{"compound": "*CH3NC(CH3)O + *O → *CH3C(O)NCH2 + *OH on Ru(0001)", "method": "RPBE//rev-vdW-DF2", "energy barrier measured from the isolated adsorbed reactants [eV]": 1.53}
{"compound": "step NH* + O* → OH* + N* on the (321) facet of Mo", "method": "RPBE//rev-vdW-DF2", "energy barrier measured from the isolated adsorbed reactants [eV]": 0.94}